DFT results

Au1 Pd1 Sc1 Y1 (Amm2, #38) by r2SCAN -> formation energy from the elements -0.88 eV per atom
C₁₈H₁₈N₄NiO₆ (P1̄, #2) by r2SCAN+rVV10 -> formation energy from the elements -0.34 eV per atom
Al1 Cu1 O8 S2 (C2/m, #12) by r2SCAN -> formation energy from the elements -1.69 eV per atom
Co2 La3 Y2 (C2/m, #12) by r2SCAN -> formation energy from the elements 0.01 eV per atom
Rb5 Te5 U1 (C2/m, #12) by r2SCAN+rVV10 -> formation energy from the elements -1.08 eV per atom
N4 O1 Y5 (Immm, #71) by r2SCAN -> formation energy from the elements -2.25 eV per atom
Ag3 Ce1 Cl7 (Cm, #8) by r2SCAN+rVV10 -> formation energy from the elements -1.36 eV per atom
Br7 Cs3 In2 (I4/mmm, #139) by r2SCAN+rVV10 -> formation energy from the elements -1.50 eV per atom
RhPt4 (I4/m) by r2SCAN -> formation energy from the elements -0.02 eV per atom
Fr2PuI6 (Fm-3m) by r2SCAN+U -> formation energy from the elements -1.46 eV per atom
H8 Ir1 O8 Sr2 (P2₁/c, #14) by r2SCAN -> formation energy from the elements -1.53 eV per atom
Cu2 Mg6 Rh1 (P3̄m1, #164) by r2SCAN -> formation energy from the elements -0.11 eV per atom